Within r²SCAN, a neutral O interstitial defect (O_{i}) in ordered In0.4Al0.6N [#119] (relative to the pure elements, supercell of 50 atoms) is found to have a defect formation enthalpy ΔHf of 0.46 eV.